Computed values

[r2SCAN meta-GGA] YSc5Ir6 (Cmmm): wavelength of the reflectance dip = 420 nm, reflectance at the dip minimum = 29 %
[r2SCAN meta-GGA] Ga2Ir2LaY (P-3m1): wavelength of the reflectance dip = 690 nm, reflectance at the dip minimum = 51 %
[r2SCAN meta-GGA] TaWIr2 (P4/mmm): wavelength of the reflectance dip = 720 nm, reflectance at the dip minimum = 46 %
[r2SCAN meta-GGA] Ga3Mg2Tc (R-3m): wavelength of the reflectance dip = 510 nm, reflectance at the dip minimum = 44 %
[r2SCAN meta-GGA] Ga2Mg (P6/mmm): wavelength of the reflectance dip = 480 nm, reflectance at the dip minimum = 80 %
[r2SCAN meta-GGA] Sc3PtIn3Ge2 (P-62m): wavelength of the reflectance dip = 510 nm, reflectance at the dip minimum = 47 %
[r2SCAN meta-GGA] CrMo4V4 (I4/mmm): wavelength of the reflectance dip = 410 nm, reflectance at the dip minimum = 56 %
[r2SCAN meta-GGA] AuIr4La2Sn3 (P-4m2): wavelength of the reflectance dip = 560 nm, reflectance at the dip minimum = 46 %
[r2SCAN meta-GGA] Cu4LaPd (F-43m): wavelength of the reflectance dip = 660 nm, reflectance at the dip minimum = 48 %
[r2SCAN meta-GGA] Sb4W5 (I4/m): wavelength of the reflectance dip = 490 nm, reflectance at the dip minimum = 42 %
[r2SCAN meta-GGA] BaCaInZn (F-43m): wavelength of the reflectance dip = 720 nm, reflectance at the dip minimum = 54 %
[r2SCAN meta-GGA] Sr2Ru2CP2 (C2/m): wavelength of the reflectance dip = 520 nm, reflectance at the dip minimum = 37 %